Calculated properties

CaMg5As4 [P-3m1] was studied in r2SCAN + SOC, where its r²SCAN energy gap with spin-orbit interaction equals 1.47 eV.